Calculations on a defect pair of arsenic on the silicon site and boron on the silicon site in alpha-quartz silica (P3_221) (charge 0, atom: B with 4 O at 1.42 to 1.71 Å, part of the defect) with DFT (r2SCAN) yield a ground-state Bader charge of B of 2.42 e.